With r²SCAN, we obtain for OsRuLi2O6 [R3, #146] a ρ of 6.88 g cm⁻³, an atomisation energy per atom of 4.97 eV per atom and a N(E_F) of 0.03 per eV per atom.